Calculated properties

Q: What does r2SCAN+U give for szmikite (MnSO₄·H₂O)?
A: The energy above hull is 0.0 meV/atom and the density is 2.91 g/cm³.
As measured, it has a density of 2.95 g/cm³ (szmikite).

Task: estimate the HSE06 hybrid DFT result for the sulfur 2p3/2 core state in tetradymite (Bi₂Te₂S).
Answer: binding energy from the valence band top 160.15 eV